DFT results

crystal & functional & result \\
\hline
Ti2O3(0001) grown on WSi2(110) & r²SCAN+rVV10 & interfacial work of separation 2.02 J m-2; minimum interfacial distance 2.53 Å; CPD -0.71 eV \\
Cr(110)/NiGe(111) (MnP structure) interface & r²SCAN+rVV10 & interfacial work of separation 3.52 J m-2; adhesion energy Wad (capped at twice the metal's surface energy) 3.52 J m-2; equilibrium contact angle 83 degrees; interfacial spacing d 2.01 Å \\
CaCd2Sb2(0001) grown on BaAgP(0001) & r²SCAN+rVV10 & interfacial work of separation 1.14 J m-2; minimum interfacial distance 2.60 Å; interface dipole Δ 1.62 eV \\
P-4m2 Ga2AsP(100) [zincblende (110)] on F-43m GaAs(110) & r²SCAN+rVV10 & interfacial work of separation 1.87 J m-2; minimum distance across the interface 2.37 Å; interface dipole Δ 0.05 eV \\